According to LAK with a full core hole on r²SCAN geometries, an O atom (neighbours Ga at 2.05 Å (which has 6 O), Zn at 2.05 Å (5 O), Ga at 2.09 Å (4 O), In at 2.15 Å (5 O); 2.85 Å from the defect) at an O vacancy (charge 0; the missing O was bonded to 2 Ga and 1 Zn; nearest metals Ga at 1.6 Å, Zn at 1.6 Å, Ga at 1.7 Å, Zn at 3.1 Å and In at 3.3 Å) in amorphous InGaZnO4 (1 eV broadening, energy scale calibrated to ZnO's measured peak) (remark: such values missed their lab check; a learned potential made the glass) has a leading-edge position of the O K-edge XAS at σ_abs = 0.25 Mb of 531.44 eV, a centroid energy of the O K-edge absorption spectrum between 528 and 548 eV of 538.57 eV, an E_peak (O K-edge XAS, peak 1 of 4) of 534.8 eV, a photon energy of O K-edge absorption peak 2 of 4 of 538.8 eV, an O K-edge XAS peak energy E_peak (3rd of 4) of 541.3 eV and an E_peak (O K-edge XAS, peak 4 of 4) of 545.2 eV.